First-principles data

| crystal | space group | method | theoretical band-gap energy [eV] | observed |
|---|---|---|---|---|
| Al$_{8}$PdTi$_{2}$ | No. 123 | r2SCAN meta-GGA | 0.00 | - |
| MgCs$_{2}$I$_{4}$ | No. 139 | r2SCAN+rVV10 | 3.23 | - |
| Al$_{2}$Mg$_{3}$Si$_{3}$O$_{12}$ garnet | - | HSE06 hybrid DFT | 7.08 | band gap 8.7 eV (pyrope, 300 K, normal-incidence specular reflectance) |
| WYSi | No. 129 | r2SCAN meta-GGA | 0.00 | - |